DFT results

barium silver gold oxide Ba4AgAuO6 [Cmcm], electrons as charge carriers by r2SCAN + spin-orbit coupling => Seebeck coefficient (1e+18 cm⁻³ doping, 600 K) -716 μV/K, Seebeck coefficient (1e+19 cm⁻³ doping, 600 K) -518 μV/K, Seebeck coefficient (1e+20 cm⁻³ doping, 600 K) -321 μV/K, Seebeck coefficient (1e+21 cm⁻³ doping, 600 K) -130 μV/K